Simulation summary

| compound | space group | system | functional | remark | reduction of the lattice thermal conductivity at 300 K [%] | added thermal resistivity at 300 K [m K/kW] |
|---|---|---|---|---|---|---|
| hexagonal InN | - | O in an interstitial position, orientation-averaged, 1E20 defects/cm3, defect charge +1 e, 1 unpaired e⁻, free-carrier scattering not included | r2SCAN + T-matrix and Boltzmann transport | this method missed its lab check on dopants that give free carriers; the defect's scattering is probably a little low; leaves out scattering by the defect's spin or reorientation; rough, as an atom is too loosely held to be harmonic | 53 | 9.6 |
| zinc-blende GeSi | F-43m | Mg on Si's site, ordered model, neutral, 2 unpaired electrons, 1e20 defects/cm³ | HSE06 (partly with r2SCAN force constants) + T-matrix and Boltzmann transport | the same calculation in r2SCAN missed its lab check; leaves out scattering by the defect's spin or reorientation; the change in the bonds probably reaches beyond the atoms calculated; rough, as its electronic state depends on the k-points; the real, disordered material conducts heat much less well | 68 | 16 |